Calculated properties

When an O vacancy holding one H (charge 0; as H on metal; the missing O was bonded to 2 Ga and 1 Zn; nearest metals Ga at 1.8 Å, Ga at 2.0 Å, Zn at 2.4 Å, Ga at 3.6 Å and Ga at 3.7 Å) in a-GaZnO (Ga:Zn = 1:1) is calculated with HSE06 (remark: not checked against measurements; a learned potential made the glass), the energy relative to the mean of the two neighbouring charge states (positive if this form is never stable) is 0.47 eV.

We ran r2SCAN on Mo on Ta's site in amorphous Ta4N (mean over sites) (remark: not checked against measurements; a learned potential made the glass) and found that its substitution energy (against bulk Mo and bulk Ta) is 0.30 eV.

We ran scalar-relativistic r2SCAN on a free pair of neutral potassium and tungsten atoms (lowest electronic state found, relative to the separate atoms) (remark: not checked against measurements; lacks spin-orbit coupling, which matters here) and found that its interaction energy (1.6 Å apart) is 12.77 eV, its interaction energy (1.8 Å apart) is 5.876 eV, its interaction energy (2 Å apart) is 2.690 eV, its interaction energy (2.2 Å apart) is 1.097 eV, its interaction energy (2.4 Å apart) is 0.182 eV and its interaction energy (2.6 Å apart) is -0.368 eV.

We ran RPBE//rev-vdW-DF2 on surface decomposition of SiBr3Cl* to SiBr3* + Cl* on the Si termination of Mo3Si(110) (remark: DFT didn't follow the whole path) and found that its energy of the transition state relative to the gas-phase reactant is 0.73 eV.

We ran r2SCAN ΔSCF on C_O-N_O in monoclinic gallium oxide (charge +1, on the O site with 3 Ga at 1.84 to 1.94 Å, atom: Ga with 3 O at 1.82 to 1.88 Å and 1 C at 1.96 Å, 2.0 Å from the defect) (remark: such values missed their lab check, which had only other elements) and found that its core-level Ga 2p binding-energy shift (relative to the same site in the perfect crystal) is -0.13 eV, its core-level Ga 2p binding-energy shift (relative to the mean over Ga's sites in the perfect crystal) is -0.09 eV, its initial-state part of the Ga 2p shift (relative to the same site in the perfect crystal) is 0.21 eV and its final-state (screening) part of the Ga 2p shift (relative to the same site in the perfect crystal) is -0.34 eV.

When an O atom (bonded to 1 In, 1 Ga and 1 Zn at 1.89 to 2.02 Å) in amorphous InGaZnO4 (defect-free, quenched sample 7) is calculated with LAK on r2SCAN geometries (remark: such values missed their lab check; a learned potential made the glass), the quadrupole coupling C_Q of ¹⁷O is 4.50 MHz.

When Ir_Cu in Cu (copper) (Fm-3m, No. 225) is calculated with RPBE on r2SCAN geometries (remark: not checked against measurements), the solution energy (against bulk Ir) is 0.33 eV.

We ran transition-state theory on r2SCAN+rVV10 on the reaction OH* + aniline → NHPh* + H2O on 4H-SiC(0001), with one OH on each top Si atom (0.98 nm² cell, gas at 10 Pa) (remark: this method missed its lab check on sticking probabilities; a higher saddle may lie on the way; an unconfirmed saddle; on the hexagonally stacked one of this polytype's two terraces; with estimated vibrations) and found that its Arrhenius activation energy of the reaction from the adsorbed state (250 °C) is 3.37 eV, its log10 of the prefactor of the reaction from the adsorbed state in s⁻¹ (250 °C) is 12.7, its log10 of the rate constant of the reaction from the adsorbed state in s⁻¹ (250 °C) is -19.8, its log10 of the reverse rate constant in s⁻¹ (250 °C) is -6.2 and its log10 of the reaction probability per collision (250 °C) is -31.7.

When a supported Rh_3 cluster on a graphene sheet (lowest flat-lying form) is calculated with r2SCAN+rVV10, the shortest Rh-Rh distance within the cluster is 2.58 Å, the shortest distance to a surface C atom is 2.11 Å, the net Bader charge on the cluster is 0.49 e, the net Hirshfeld spin moment on the cluster is 2.7 μB and the adhesion energy against the free cluster frozen in this shape (positive if bound) is 2.29 eV.

We ran CCSD(T)//PBE0-D3(BJ) on the gas-phase reaction TiCl3(OiPr) → TiHCl3 + Me2CO (remark: not checked against measurements) and found that its reaction enthalpy at 298 K is 251.7 kJ/mol.

When the reaction NH2* + O* → NH* + OH* on Ni/Si-terminated NiSi(010) (axes b < a < c) is calculated with optB88-vdW//rev-vdW-DF2 (remark: not checked against measurements), the reaction energy (each species adsorbed separately) is 0.23 eV.

When the coincidence interface of Ru(0001) with Ta-terminated WC-type TaN(0001) (matched at 16:13 surface cells, rotated by 13.9°, TaN strained by 2.2% and 2.2%) is calculated with r2SCAN (remark: an idealized interface), the lowest formation energy of an interfacial Ru vacancy (against bulk Ru) is 1.40 eV and the lowest formation energy of an interfacial Ru interstitial (against bulk Ru) is 4.46 eV.

When an O atom (bonded to 4 In; 3.49 Å from the defect) (the lower in coupling of 2 such) at interstitial H (charge +1; as a hydroxyl; nearest metals In at 2.4 Å, In at 2.4 Å, In at 2.8 Å, In at 2.9 Å and In at 3.3 Å) in amorphous form of In2O3 is calculated with r2SCAN (remark: such values missed their lab check; a learned potential made the glass; the sign means little, as η is near 1), the quadrupole coupling C_Q of ¹⁷O is -2.34 MHz and the field-gradient asymmetry η is 0.90.

We ran r2SCAN+rVV10 on one Ru atom on free-standing pristine graphene (where it lands) and found that its Bader charge of Ru is 0.47 e, its Hirshfeld moment of Ru is 1.72 μB, its net spin moment is 2 μB and its shortest Ru-C distance is 2.25 Å.

We ran B2GP-PLYP-D3(BJ)//ωB97X-D3(BJ) on the gas-phase dissociation FeH(CO) → Fe(CO) + H (remark: not checked against measurements; spin-contaminated; a ground state's spin is unsure) and found that its bond dissociation energy at 0 K is 3.14 eV.

When the elementary step CH3CH2CH2CH2* + * → CH3CH2CH2CH* + H* on C54-TiSi2(111) with Si termination is calculated with optB88-vdW//rev-vdW-DF2 (remark: not checked against measurements), the reaction energy (each species adsorbed separately) is 0.35 eV.

We ran HSE06 ΔSCF on an O atom (bonded to 2 Si at 1.64 Å with an angle of 154°; 2.6 Å from the defect's centre; 3.5 Å into the amorphous Si4O5N2 from the interface) at an O vacancy (charge 0; 4.8 Å into the amorphous Si4O5N2 from the interface) in a stack of Si4O5N2 on (001) silicon (remark: atoms' shifts narrowly missed their lab check; one small model of the interface) and found that its core-level O 1s binding-energy shift (relative to the mean line inside the amorphous Si4O5N2 without the defect) is -0.25 eV.

When an O atom (bonded to 3 Ga at 1.84 to 1.93 Å) (the higher in coupling of 2 such) in a-In–Ga–Zn–O with cation ratio In:Ga:Zn = 1:2:1 (defect-free, quenched sample 3) is calculated with LAK on r2SCAN geometries (remark: such values missed their lab check; a learned potential made the glass), the quadrupole coupling C_Q of ¹⁷O is 5.51 MHz.

When the gas-phase dissociative ionization e⁻ + AsCl2(OEt) → AsCl(OEt) + Cl⁺ + 2 e⁻ is calculated with ωB97M-V//ωB97X-D3(BJ) (remark: not checked against measurements), the thermochemical threshold energy at 0 K is 16.39 eV.

When interstitial N in alpha-quartz SiO2 (P3221) (in its lowest form at each charge) is calculated with r2SCAN (remark: not checked against measurements), the relaxation volume (charge -1, Fermi level at the valence band top) is -0.7 Å³, the relaxation volume (charge -1, Fermi level at the conduction band bottom) is -15.6 Å³, the slope of the formation energy with tensile biaxial strain in the (001) plane (charge -1, Fermi level at the valence band top) is -31 meV/%, the slope of the formation energy with tensile strain under uniaxial stress along [100] (charge -1, Fermi level at the valence band top, minimum over orientations) is -67 meV/% and the slope of the formation energy with tensile strain under uniaxial stress along [100] (charge -1, Fermi level at the valence band top, maximum over orientations) is 18 meV/%.

When interstitial hydrogen in amorphous indium gallium zinc oxide (In:Ga:Zn = 2:1:2) (161-atom sample no. 3, Fermi level at the conduction band minimum, against ½H2) is calculated with r2SCAN (remark: a learned potential made the glass; not checked against measurements; the trap may ionise in a larger cell), the formation energy at the most stable site (charge -1, as a hydroxyl beside two trapped electrons) is 0.70 eV.

We ran HSE06 ΔSCF on r2SCAN+rVV10 geometries on a surface Zr atom (bonded to 6 O, and to S of the adsorbate; 1.2 Å below the adsorbate-free surface's top heavy atom) beside reacted MeSH (split into CH3S (on Zr) and H (on O)) on hydroxylated m-ZrO2(-111) at a bridging OH coverage of 4.5 nm⁻² (coverage 0.75 per nm²) (remark: its lab check passed, but had no case like this; other products may be lower; less sure for a transition metal in a compound) and found that its core-level Zr 3d5/2 binding-energy shift (relative to the substrate's own line) is -0.06 eV.

When a Ga2S3 monolayer (α-In2Se3 prototype) (at -1% biaxial strain, in a form that is polar, but stacked as AbBaC, on the polar form's lattice) is calculated with PBEsol (remark: not checked against measurements), the energy relative to the polar form is 8.78 meV per 5-atom cell.

When α-PbO2-structured TiO2 with 1 Ga_Ti and 1 Ta_Ti substitutions in 8 formula units (lowest arrangement found, stress-free, space group P1) is calculated with r2SCAN+rVV10 (remark: not checked against measurements; the α-PbO2-type cell's phonons weren't tested), the shortest lattice constant is 4.555 Å, the middle lattice constant is 4.907 Å, the longest lattice constant is 5.517 Å, the volume per formula unit is 30.83 Å³ and the largest displacement from an ideal site is 0.10 Å.